Simulation summary

Formula & Symmetry & Functional & Calculated direct band gap [eV] \\
\hline
Pb2HgSTeSe & Cm & r2SCANh & 1.363 \\